[DFT-r2SCAN] SiC (space group P63mc), N interstitial at the Si-core 90° basal Shockley partial dislocation, 4H polytype, Burgers vector 1/3⟨1-100⟩, line along ⟨11-20⟩, glide plane (0001), core structure: glide set, with the double-period reconstruction, one defect per 12.3 Å of line: N nearest-neighbour distance at the dislocation core (q = +1) = 1.50 angstrom, Löwdin Q(N), core site, charge state +1 = -0.72 e, distance r from the core center, most stable site, charge state +1 = 0.9 angstrom, excess Voronoi cell volume in the defect-free core at its preferred segregation site (charge state +1) = 5.6 %